DFT results

Q: What does HISS give for Ti substituting for Eu in EuNbO4 in C2/c (1 in 4)?
A: The net spin moment of the cell is 19 μB and the largest spin moment on one atom is 5.966 μB.

Q: What does HISS give for In7RuSb8 in P-4m2, No. 115 (long dopant–dopant distance)?
A: The net spin moment of the cell is 2 μB and the largest spin moment on one atom is 0.889 μB.

Task: estimate the r2SCAN+D3(BJ) result for a neutral As vacancy (site 1 of 3) in TeAs2 in P-3m1, No. 164 (cell size N_atoms = 63) (remark: doubtful).
Answer: net spin moment of the cell 0.495 μB and largest spin moment on one atom 0.025 μB

Task: estimate the WC result for a Cu substitutional on Si (site 5 of 8) in 24R-SiC (12.5% Cu substitution) (remark: doubtful).
Answer: net spin moment of the cell 0.000 μB and largest spin moment on one atom 0.000 μB